adsorbate-free Ru (0001) facet, surface Ru atom (bonded to 9 Ru, and to Cl and Si of the adsorbate; level with the adsorbate-free surface's top heavy atom) beside reacted SiH2Cl2 (split into Cl2Si (on Ru) and 2 × H (on Ru)), coverage 0.99 per nm² by PBEsol ΔSCF on r2SCAN+rVV10 geometries (remark: its lab check passed, but had no case like this; other products may be lower) => Ru 3d5/2 binding energy (referenced to the Fermi level, calibrated to one measured line) 279.79 eV, Ru 3d5/2 chemical shift referenced to the substrate's own Ru 3d5/2 line -0.20 eV
gas-phase dissociative ionization e⁻ + SbEt2 → SbEt⁺ + C2H5 + 2 e⁻ by PBE0-D3(BJ)//ωB97X-D3(BJ) (remark: not checked against measurements) => thermochemical onset at 0 K 9.91 eV
amorphous InGaZnO4 of low density (5.24 g/cm³), Ga atom (bonded to 4 O at 1.82 to 1.93 Å), defect-free, quenched sample 3 by r2SCAN with semicore states (remark: such values missed their lab check; a learned potential made the glass) => C_Q (e²qQ/h) of ⁷¹Ga 26.4 MHz
amorphous InGaZnO_x (In/Ga/Zn molar ratio 4/2/3), In atom (with a share of the trapped electrons; neighbours O at 2.15, 2.29 and 2.39 Å; nearest metal Zn at 2.67 Å; 1.36 Å from the defect) at an O vacancy (charge 0; the missing O was bonded to 1 In, 1 Ga and 1 Zn; nearest metals In at 1.4 Å, Zn at 1.9 Å, Zn at 2.7 Å, Ga at 3.1 Å and In at 3.4 Å) by r2SCAN (remark: such values missed their lab check, which had only other elements; a learned potential made the glass) => ¹¹⁵In quadrupolar coupling constant C_Q -453 MHz, η<sub>Q</sub> 0.13
aqueous conversion of [Zn(C2H5O7P2)(H2O)4]⁻ (octahedral, singlet, ligand bound by 2 phosphoryl O, protonated at alcohol O and phosphoryl O) to [Zn(C2H5O7P2)(H2O)2]⁻ (tetrahedral, singlet, ligand bound by 2 phosphoryl O, protonated at alcohol O and phosphoryl O), balanced by liquid water; ligand, in any protonation state: 1-hydroxyethane-1,1-diphosphonate by PBE0-D3(BJ)/SMD//B3LYP-D4 with no outer waters (remark: not checked against measurements) => standard Gibbs energy change (ΔG°, 25 °C) 0.6 kJ/mol
amorphous InGaZnO_x (In/Ga/Zn molar ratio 3/1/1), In atom (bonded to 6 O; 3.11 Å from the defect) at interstitial H (charge -1; as a hydroxyl; nearest metals In at 2.5 Å, Zn at 2.7 Å, In at 2.7 Å, In at 2.8 Å and Zn at 3.1 Å) by r2SCAN (remark: such values missed their lab check, which had only other elements; a learned potential made the glass; it may ionize in a larger cell; metals trap two of the electrons, and in HSE06 such forms are almost never as stable as charge +1) => ¹¹⁵In quadrupolar coupling constant C_Q -109 MHz, η<sub>Q</sub> 0.89
monoclinic hafnium(IV) oxide in P2<sub>1</sub>/c, H<sub>i</sub>-N<sub>O</sub> complex, charge +1, spin 1/2, on the O site with 3 Hf at a mean 2.08 Å, about C1 symmetry, nucleus: O with 4 Hf at 2.15 to 2.29 Å, 2.57 Å from the atom with the most spin by HSE06 (remark: this charge is never the stable one) => p-orbital spin population in the atom's PAW sphere 0.031 electrons
Si–N bond-breaking reaction between H<sub>3</sub>PO<sub>4</sub> and Si(NHSiH<sub>3</sub>)(NH<sub>2</sub>)<sub>2</sub>-NHSiH<sub>3</sub> (silicon nitride in the cluster approximation) under aqueous conditions, 3 further explicit waters, etchant at 1 mol/L, associative path by PBE0-D3(BJ)/SMD//B3LYP-D4 (remark: this method missed its lab check) => complexation free energy at 25 °C (reactant complex minus separated reactants) -16.9 kJ/mol, free energy of the Si–O bond-forming transition state TS1 relative to the isolated reactants at 25 °C 5.2 kJ/mol, Gibbs energy change from the separated reactants to the first intermediate (adduct) at 25 °C -34.6 kJ/mol, free energy of the second transition state (2 hydrogen transfers) with respect to the isolated reactants at 25 °C -17.1 kJ/mol, Gibbs energy ΔG of the 2nd intermediate (addition complex) relative to the infinitely separated reactants at 25 °C -40.3 kJ/mol, Gibbs free energy of TS3 (Si-N bond cleavage) relative to the separated reactants at 25 °C -25.1 kJ/mol
gaseous Mo(CO), name: carbonylmolybdenum by ωB97M-V//ωB97X-D3(BJ) => septet electronic energy relative to the quintet 0.21 eV
the reaction CH2CH(CH2)O* → CH2CHCH2* + O* on Mo(321) by rev-vdW-DF2 (remark: this method missed its lab check) => transition-state energy relative to the adsorbed reactant 0.19 eV
W(110) with a 0.5 ML p(2×1) O overlayer in threefold hollow sites, reaction HfCl4 → HfCl3* + Cl* (dissociative adsorption), 1.13 nm² cell by r2SCAN+rVV10 => ZPE correction to the activation barrier, relative to the adsorbed state 0.00 eV, ΔE<sub>ZPE</sub> of the TS with respect to the separated reactants 0.02 eV, ΔE<sub>ZPE</sub> of adsorption, prior to reaction 0.03 eV, ZPE contribution to the overall reaction energy, from the separated reactants to the product 0.03 eV
cubic MgAl<sub>2</sub>O<sub>4</sub> (magnesium aluminium oxide) in Fd-3m, (3 1 1) face, spinel structure, 14.6 Å slab, relaxed in the 1×1 cell, a cut that shares one atomic plane's atoms between the two sides, with O outermost on both sides, on one of the slab's two faces, for the O atom 0.93 Å below the outermost atom by r2SCAN (remark: may depend on the slab's thickness) => outward displacement from the ideal bulk position 0.09 Å, in-plane displacement from the bulk position 0.26 Å, Bader effective charge Q -1.65 e, nearest O–Al separation 1.823 Å
bixbyite diindium trioxide in Ia-3, point defect Be<sub>In</sub>, C2-symmetric In site, charge -1, Be relaxed off the site by r2SCAN => Be off-centering distance d<sub>off</sub> 0.82 Å
amorphous InGaZnO_x (In/Ga/Zn molar ratio 1/1/4), Zn atom (neighbours O at 1.95, 1.97 and 2.01 Å; nearest metal Zn at 3.08 Å; 1.95 Å from the defect) with the most spin in its sphere at an O vacancy (charge +1; the missing O was bonded to 3 Zn; nearest metals Zn at 1.9 Å, Zn at 1.9 Å, Zn at 2.5 Å, Zn at 3.0 Å and Zn at 3.0 Å) by r2SCAN (remark: not checked against measurements; a learned potential made the glass; it may ionize in a larger cell; the isotropic part lacks core polarization; this form is never the stable one in HSE06) => ⁶⁷Zn Fermi contact coupling constant 276 MHz, zinc-67 principal hyperfine parameter A of smallest magnitude 268 MHz, intermediate-magnitude principal value of the ⁶⁷Zn hyperfine tensor 269 MHz, ⁶⁷Zn HFC tensor principal value of greatest magnitude 291 MHz
polar orthorhombic (Pca21) Hf0.5Zr0.5O2 with Ga on 6.25% of the cation sites and F on 3.12% of the anion sites, stress-free, one quasi-random Hf15Zr15Ga2O62F2 cell by r2SCAN+rVV10 => average dynamical charge of Ga, Born (transverse) 3.53 e, average dynamical charge of Hf, Born (transverse) 5.21 e, average dynamical charge of Zr, Born (transverse) 5.30 e, average dynamical charge of O, Born (transverse) -2.60 e, average dynamical charge of F, Born (transverse) -1.57 e
Zr(NEtMe)4 adsorbed on Si(111), with one H on each top Si atom, coverage 0.65 per nm², intact by rev-vdW-DF2//r2SCAN+rVV10 (remark: not checked against measurements) => adsorption energy, negative when adsorption is favourable -0.67 eV
(101) surface of α-cristobalite SiO<sub>2</sub> at a coverage of 4.9 OCH<sub>3</sub> nm⁻², reaction OMe* + BuSH → SBu* + MeOH (BuSH = butanethiol), 1.63 nm² cell by rev-vdW-DF2//r2SCAN+rVV10 (remark: r2SCAN+rVV10 missed its lab check on barriers) => reaction barrier from the adsorbed state 1.84 eV, transition-state level, with the zero of energy at the separated reactants 1.43 eV
OH on a fluorinated rutile SnO<sub>2</sub>(110) slab with 4.7 terminal and 4.7 bridging F per square nanometre, coverage 0.78 per nm², intact by rev-vdW-DF2//r2SCAN+rVV10 (remark: not checked against measurements; depends on the slab's thickness) => adsorption energy, negative when adsorption is favourable -0.52 eV
amorphous In-Ga oxide (In:Ga = 3:1), In atom (neighbours O at 2.10, 2.14, 2.16, 2.20, 2.38 and 2.47 Å; nearest metal In at 3.17 Å; 4.55 Å from the defect) at an O vacancy (charge +1; the missing O was bonded to 1 In and 2 Ga; nearest metals Ga at 1.7 Å, In at 2.1 Å, Ga at 2.4 Å, Ga at 2.7 Å and Ga at 3.5 Å) by HSE06 on r2SCAN geometries (remark: a learned potential made the glass; this form is never the stable one in HSE06) => s contribution to the local spin moment in the PAW sphere 0.002 electrons, p-orbital spin population in the atom's PAW sphere 0.001 electrons, net spin of d character in the atom's projector augmented-wave sphere 0.001 electrons
solid Ga(dmap)2(Me), molecular crystal, space group P-1, 2 formula units per primitive cell by r2SCAN-D4//rev-vdW-DF2 (remark: the same calculation in rev-vdW-DF2 missed its lab check on differences between like compounds; melting and decomposition are ignored; this method overstates metal-organics' vapor pressures, on average over tenfold) => log10 of the vapor pressure in Pa at 25 °C -0.1, log10 of the vapor pressure in Pa at 50 °C 1.2, log10 of the vapor pressure in Pa at 100 °C 3.3, log10 of the vapor pressure in Pa at 150 °C 4.8, sublimation point at 1 Torr 344 K
ZnO (P63mc) with Ga on 2.08% of the Zn sites (8.8×10²⁰ cm⁻³), periodic array of neutral dopants, at the undoped r2SCAN lattice, no spin-orbit coupling by r2SCAN (remark: the same calculation in HSE06 missed its lab check) => calculated change in the gap between the host-like VBM and CBM on doping -0.043 eV
the aqueous cleavage of the Si-O bond of Si(OSiH3)F2-OSiH3 (a cluster model of SiO2) by H3PO4 with H3O⁺, 3 further explicit waters, etchant at 1 mol/L, its parts already together, associative path by r2SCAN-D4/SMD//B3LYP-D4 (remark: this method missed its lab check; the change with temperature is unreliable) => lg(k/s⁻¹) per bond from Eyring theory at 80 °C and c(preassociated etchant) = 1 mol/L 2.2, lg(k/s⁻¹) per bond from Eyring theory at 160 °C and c(preassociated etchant) = 1 mol/L 2.3
the product complex of the gas-phase ligand exchange Al(CH3)3 + AlH3 → AlH(CH3)2 + AlH2(CH3), singlet by PBE0-D3(BJ)//ωB97X-D3(BJ) (remark: not checked against measurements) => enthalpy change from the free reactants at 298 K -154.4 kJ/mol
loss of one H atom from adsorbed CH<sub>2</sub>CH to the Hf/N-terminated HfN(100) surface, leaving C<sub>2</sub>H<sub>2</sub>* and H* by optB88-vdW//rev-vdW-DF2 (remark: not checked against measurements; the program warned about an electronic state) => energy of reaction with all species adsorbed separately 0.19 eV
a single Zn adatom on one layer of pseudomorphic Zn on Cu(100) by RPBE (remark: not checked against measurements; the added element's arrangement is assumed) => surface migration energy by the hopping mechanism, easiest direction 0.102 eV, activation barrier for atomic exchange between the adatom and the surface layer 0.045 eV
gas-phase PH<sub>3</sub>⁺ formation via e⁻ + InCl<sub>3</sub>(PH<sub>3</sub>) → InCl<sub>3</sub> + PH<sub>3</sub>⁺ + 2e⁻ by CCSD(T)//ωB97X-D3(BJ) (remark: not checked against measurements) => thermochemical onset at 0 K 10.50 eV
skutterudite-type nickel triphosphide, r2SCAN structure by HSE06 + Boltzmann transport with a constant mean free path (remark: not checked against measurements) => orbital MR (B ⊥ I, Bλ = 100 T nm, three-axis average) 3.4 %, orbital MR (B ⊥ I, Bλ = 1000 T nm, three-axis average) 76 %, ordinary (orbital) longitudinal magnetoresistance averaged over three axes at a field–mean-free-path product of 100 T nm 1.3 %, ordinary (orbital) longitudinal magnetoresistance averaged over three axes at a field–mean-free-path product of 1000 T nm 23 %
adlayer of Me-amd on Al-terminated θ-CuAl2(001), 1.46 nm² cell, Me-amd: N,N'-dimethylacetamidinate by rev-vdW-DF2 (remark: the surface itself rearranges; at best metastable in rev-vdW-DF2; may be far too high, as forms that rebuild the surface were set aside) => work function at an adsorbate density of 4.8 nm⁻² 2.15 eV, average Bader charge per adsorbate at a coverage of 4.8 nm⁻² -0.95 e
4H-carborundum, V<sub>C</sub>-F<sub>C</sub> complex, 4H polytype, charge +3, C1 symmetry by RPBE at r2SCAN's lattice => shortest F–Si bond length at the defect 1.896 Å
β-phase Si<sub>3</sub>N<sub>4</sub> (0001) surface functionalized with NH<sub>2</sub> at 6.0 groups/nm² and NH at 6.0 groups/nm², etch step (*N)2(*NH)Si(CH3) + H2O(g) → (*N)2Si(CH3)(OH)···*NH2 (H2O adding across the Si-N back bond (to *NH)), 1.50 nm² cell by HSE06-D3(BJ)//r2SCAN+rVV10 with a ωB97M-V cluster correction (remark: not checked against measurements) => reactant adsorption energy (negative if bound) -0.48 eV, reaction energy ΔE<sub>r</sub> (product relative to isolated reactants) 1.16 eV
gaseous CHFBr⁻, singlet, anion of: bromofluoromethyl radical by ωB97X-D3(BJ) => vibrational zero-point energy 0.419 eV
Al2Ti in Cmmm, 0.2 at.% excess Ti, with the a axis shorter than b by PBEsol + transition-state theory with r2SCAN vibrations (remark: the same calculation in r2SCAN missed its lab check on diffusion in compounds; a lower path may exist) => Arrhenius activation energy of the a-axis mass-transport diffusion coefficient of complete formula units (not a tracer coefficient) at 300 °C 2.47 eV, lg(D<sub>∥a</sub>/(cm²/s)) for net, non-tracer transport of complete formula units, T = 100 °C -37.3, lg(D<sub>∥a</sub>/(cm²/s)) for net, non-tracer transport of complete formula units, T = 300 °C -25.6, lg(D<sub>∥a</sub>/(cm²/s)) for net, non-tracer transport of complete formula units, T = 400 °C -22.4